Q: What does DFT-r2SCAN give for HfMn6GaSn5 (space group P-6m2)?
A: The compression modulus is 69 GPa.

Q: What does r2SCAN+rVV10 give for Ca5N5U (space group C2/m, #12)?
A: The compression modulus is 107 GPa.

Task: estimate the r2SCAN+rVV10 result for AsLaO3 (space group P2_1/m, #11).
Answer: compression modulus 113 GPa

Q: What does DFT-r2SCAN give for Y2MgBe2Si2O10 (space group P21/c)?
A: The compression modulus is 161 GPa.

Task: estimate the DFT-r2SCAN result for HfZn (space group Cmcm, #63).
Answer: compression modulus 121 GPa

Task: estimate the DFT-r2SCAN result for BaCa2O5Ru (space group Immm, #71).
Answer: compression modulus 132 GPa

Task: estimate the DFT-r2SCAN result for CdCu2S3SeTi (space group Cm, #8).
Answer: compression modulus 75 GPa

Task: estimate the DFT-r2SCAN result for InV7 (space group I4/mmm, #139).
Answer: compression modulus 125 GPa

Q: What does DFT-r2SCAN give for ordered Zr0.9375Ti0.0625Si (space group Cm, #8)?
A: The compression modulus is 149 GPa.

Q: What does r2SCAN+rVV10 give for NTaZr (space group P4/nmm, #129)?
A: The compression modulus is 230 GPa.

Task: estimate the r2SCAN+rVV10 result for SnBrCl (space group Pnma).
Answer: compression modulus 18 GPa

Task: estimate the DFT-r2SCAN result for Au2Ga (space group Cmc2_1, #36).
Answer: compression modulus 122 GPa

Task: estimate the DFT-r2SCAN result for AlNi3Sc3 (space group Cmcm, #63).
Answer: compression modulus 112 GPa

Q: What does r2SCAN+rVV10 give for Ca8N5 (space group F-43m, #216)?
A: The compression modulus is 59 GPa.

Task: estimate the DFT-r2SCAN result for Sc6TeO12 (space group R-3).
Answer: compression modulus 178 GPa

Q: What does DFT-r2SCAN give for Pd5SnTe2 (space group I4/mmm, #139)?
A: The compression modulus is 36 GPa.

Task: estimate the DFT-r2SCAN result for BPrPt3 (space group P4mm, #99).
Answer: compression modulus 183 GPa

Q: What does DFT-r2SCAN give for Ag32CrSc31 (space group Im-3m, #229)?
A: The compression modulus is 89 GPa.

Task: estimate the DFT-r2SCAN result for O3SiSn (space group P2/c, #13).
Answer: compression modulus 44 GPa

Task: estimate the r2SCAN+rVV10 result for ordered HgSe0.75S0.25 (space group P3_221, #154).
Answer: compression modulus 24 GPa

Task: estimate the r2SCAN+rVV10 result for Cd3SeTe2 (space group Imm2, #44).
Answer: compression modulus 46 GPa

Q: What does DFT-r2SCAN give for MnGa14AlO24 (space group P1)?
A: The compression modulus is 181 GPa.

Q: What does DFT-r2SCAN give for CdEu3O (space group Pm-3m, #221)?
A: The compression modulus is 47 GPa.

Task: estimate the r2SCAN+rVV10 result for K6MnTe4 (space group P6_3mc, #186).
Answer: compression modulus 17 GPa